* gaseous CCl2BrI, name: bromodichloroiodomethane: binary-encounter-Bethe (BEB) theory on Hartree-Fock orbitals with an ωB97M-V threshold (remark: not checked against measurements) total electron ionization cross section at 10 eV 0.0566 Å², total electron ionization cross section at 12 eV 0.774 Å², total electron ionization cross section at 15 eV 3.11 Å², total electron ionization cross section at 20 eV 7.07 Å², total electron ionization cross section at 30 eV 12.2 Å², total electron ionization cross section at 50 eV 15.9 Å²
* pseudomorphic Ru on Pd(111): RPBE (remark: the same calculation in r2SCAN+rVV10 missed its lab check on wetting; the program warned about an electronic state; the slab's magnetism may be an artefact) formation energy per atom of monolayer 2 relative to the unstrained bulk metal -0.27 eV, formation energy per atom of monolayer 3 relative to the unstrained bulk metal 0.00 eV
* the gas-phase ion-pair formation e⁻ + Pt(OAc) → Pt⁺ + OAc⁻ + e⁻: B2GP-PLYP-D3(BJ)//ωB97X-D3(BJ) (remark: not checked against measurements; includes a large, rough spin-orbit shift) E_th (thermochemical, 0 K) 8.68 eV
* H at the coincidence interface of Cu(111) with two sheets of graphene, most stable interstitial site, one solute atom per 0.66 nm², matched at 12:13 surface cells, rotated by 16.1°, graphene strained by -1.5% and -1.5%: r2SCAN+rVV10 (remark: not checked against measurements; an idealized interface, with no sites tried inside the graphene) ΔE_seg from a bulk Cu interstitial site (negative = attractive) -0.68 eV
* the reaction C2* → 2 C* on Si-terminated tetragonal WSi2(112): rev-vdW-DF2 (remark: not checked against measurements; the surface itself rearranges) reaction energy with each species adsorbed separately 0.25 eV
* Ru(0001) (clean surface), surface Ru atom (bonded to H and 9 Ru, and to C of the adsorbate; level with the adsorbate-free surface's top heavy atom; one of 3 alike) beside reacted GaEt3 (split into C2H5Ga (on Ru) and 2 × C2H5 (on Ru)), surface coverage 0.99 nm⁻²: PBEsol ΔSCF on r2SCAN+rVV10 geometries (remark: its lab check passed, but had no case like this; other products may be lower) Ru 3d5/2 core-electron binding energy (CEBE) from E_F on a scale anchored to one measured line 279.78 eV, Ru 3d5/2 binding energy shift relative to the substrate peak -0.21 eV
* C54 TiSi2 (131) twin boundary with C substituting for Si, areal solute density 1.37 atoms/nm², lattice parameters ordered a < b < c: LAK + Landauer transport (remark: the same calculation in r2SCAN missed its lab check on pure metals' clean boundaries; may not be converged) excess specific resistance relative to the clean boundary -0.21 fΩ m², resistance-area product 1.70 fΩ m², mean reflection coefficient for electrons 51.6 %, ballistic Landauer conductance per unit area 0.3037 ×10¹⁵ S/m²
* IGZO (ZnInGaO4) (space group R3m), Y at the Ga position, ordered model, charge q = 0, n_def = 1×10²⁰ cm⁻³: PBEsol (partly with r2SCAN force constants) + T-matrix and Boltzmann transport (remark: the same calculation in r2SCAN missed its lab check; the real, disordered material conducts heat much less well) mean defect-induced phonon scattering rate at 0.5 THz 0.0048 ns⁻¹, mean defect-induced phonon scattering rate at 1 THz 0.091 ns⁻¹, mean defect-induced phonon scattering rate at 1.5 THz 0.63 ns⁻¹, mean defect-induced phonon scattering rate at 2 THz 5.6 ns⁻¹, mean defect-induced phonon scattering rate at 3 THz 37 ns⁻¹, mean defect-induced phonon scattering rate at 4 THz 43 ns⁻¹
* the gas-phase dissociative electron attachment e⁻ + Zn(CH2SiMe3)Cl → Zn(CH2SiMe3)⁻ + Cl: B2GP-PLYP-D3(BJ)//ωB97X-D3(BJ) (remark: not checked against measurements) E_th (thermochemical, 0 K) 3.56 eV
* the gas-phase dissociative ionization e⁻ + GeF2(NH2) → GeF2 + NH2⁺ + 2 e⁻: B2GP-PLYP-D3(BJ)//ωB97X-D3(BJ) (remark: not checked against measurements) E_th (thermochemical, 0 K) 12.44 eV
* isolated neutral Nb–La diatomic system, lowest electronic state found, head-on collision, vs. center-of-mass energy: scalar-relativistic r2SCAN (remark: not checked against measurements; r2SCAN's free La atom has a configuration that isn't the lowest in CCSD(T)) distance of closest approach at 1 eV 1.864 Å, distance of closest approach at 3 eV 1.800 Å, distance of closest approach at 10 eV 1.664 Å, distance of closest approach at 30 eV 1.477 Å, distance of closest approach at 100 eV 1.220 Å
* N dangling bond (backed by three Al) with added H near the interface of Al2O3 on Al0.25Ga0.75N(0001), N-face Al0.25Ga0.75N(000-1)/Al2O3, interface no. 2, 1.3 Å on the Al0.25Ga0.75N side: r²SCAN (remark: one site in one model; shallow levels aren't counted; a lower structure may be missing) charge state stable throughout the band gap of Al0.25Ga0.75N 0.00 e